DFT results

Al11 La3 (C2/m, monoclinic), Zn_Al center (12-fold site), 1 in 22
functional: GGA-PBEsol
substitution energy: 0.1 eV

4H-SnSe₂, two-dimensional crystal, 2 layers
functional: HSE06
calculated minimum vertical band gap: 1.544 eV
experiment: SnSe2 (phase not stated): smallest direct gap = 1.97 eV (single crystal, 77 K, allowed direct transitions, n-type, optical absorption)